Formula  Symmetry  Case  Functional  Remark  Mean phonon-defect scattering rate from the force-constant change alone (2 THz) [ns⁻¹]  Mean phonon-defect scattering rate from the force-constant change alone (3 THz) [ns⁻¹]  Mean phonon-defect scattering rate from the force-constant change alone (4 THz) [ns⁻¹]  Mean phonon-defect scattering rate from the force-constant change alone (6 THz) [ns⁻¹]  Mean phonon-defect scattering rate from the force-constant change alone (8 THz) [ns⁻¹]  Mean phonon-defect scattering rate from the force-constant change alone (12 THz) [ns⁻¹]
4H-carborundum  #186  gallium at the carbon position, 4H polytype, C(h) site, q = -1, no phonon-carrier scattering, defect concentration 1×10²⁰ cm⁻³  HSE06 (partly with r2SCAN force constants) + T-matrix and Boltzmann transport  the same calculation in r2SCAN missed its lab check on dopants that give free carriers; the defect's scattering is probably a little low  0.15  0.79  2.7  23  180  100